Calculated properties

When the copper iron fluoride Cu$_2$FeF$_6$ in Cmcm is calculated with r2SCAN+U, the crystal density is 3.66 g/cm^3 and the energy relative to competing phases is 136 meV per atom. When the indium gallium selenide InGaSe in P-3m1 is calculated with r2SCAN+rVV10, the crystal density is 5.19 g/cm^3, the energy relative to competing phases is 167 meV per atom, the cohesive energy of the solid is 3.08 eV per atom and the DOS at E$_F$ is 0.32 per eV per atom. When Fe$_5$Ga$_3$ intermetallic in I4/mmm is calculated with r²SCAN, the crystal density is 7.99 g/cm^3, the energy relative to competing phases is 36 meV per atom, the cohesive energy of the solid is 4.07 eV per atom and the DOS at E$_F$ is 0.39 per eV per atom. We ran r²SCAN on the aluminum nitride AlN in Fm-3m and found that its crystal density is 4.14 g/cm^3, its energy relative to competing phases is 169 meV per atom and its cohesive energy of the solid is 5.65 eV per atom. Experimentally, AlN (P63mc) has a cohesive energy of 5.76 eV per atom (heats of formation). Experimentally, AlN (point group 6mm, P63mc) has a density of 3.26 g/cm³. We ran optB86b-vdW on α-AuSe and found that its crystal density is 9.71 g/cm^3, its energy relative to competing phases is -21 meV per atom and its DOS at E$_F$ is 0.14 per eV per atom. When the tungsten silicide WSi$_3$ in I4/mmm is calculated with r²SCAN, the crystal density is 7.71 g/cm^3, the energy relative to competing phases is 128 meV per atom, the cohesive energy of the solid is 5.60 eV per atom and the DOS at E$_F$ is 0.18 per eV per atom. When V3Fe5Zn2 in P4mm is calculated with r²SCAN, the crystal density is 7.42 g/cm^3, the energy relative to competing phases is 69 meV per atom, the cohesive energy of the solid is 4.08 eV per atom and the DOS at E$_F$ is 0.49 per eV per atom. When the barium ruthenium niobium oxide Ba$_6$RuNb$_9$O$_{30}$ in Cmm2 is calculated with r²SCAN, the crystal density is 5.83 g/cm^3, the energy relative to competing phases is 29 meV per atom and the cohesive energy of the solid is 6.52 eV per atom. We ran r²SCAN on the strontium magnesium indium nitride Sr$_2$MgIn$_2$N$_4$ in P4/mmm and found that its crystal density is 4.16 g/cm^3, its energy relative to competing phases is 326 meV per atom, its cohesive energy of the solid is 3.55 eV per atom and its DOS at E$_F$ is 0.44 per eV per atom. We ran r²SCAN on the magnesium tantalum oxide Mg$_3$TaO$_5$ in P1 and found that its crystal density is 5.98 g/cm^3, its energy relative to competing phases is 53 meV per atom and its cohesive energy of the solid is 5.97 eV per atom. When V$_3$Sn intermetallic in Pm-3n is calculated with r²SCAN, the crystal density is 7.10 g/cm^3, the energy relative to competing phases is -17 meV per atom, the cohesive energy of the solid is 4.47 eV per atom and the DOS at E$_F$ is 0.18 per eV per atom. We ran r2SCAN+rVV10 on the manganese tantalum telluride MnTaTe$_2$ in P3m1 and found that its crystal density is 7.92 g/cm^3, its energy relative to competing phases is 223 meV per atom, its cohesive energy of the solid is 4.45 eV per atom and its DOS at E$_F$ is 0.08 per eV per atom.